| formula | system | method | remark | reaction energy per H of filling the vacancy from H2 gas (negative if favourable) (charge +2 when empty and +1 when filled, Fermi level at the conduction band minimum) [eV] |
|---|---|---|---|---|
| H_O (one H on an O site) in amorphous InGaZnO₄ | mean over 3 sites with 1 In + 1 Ga + 2 Zn around the site | DFT-HSE06 | a learned potential made the glass; not checked against measurements | -0.35 |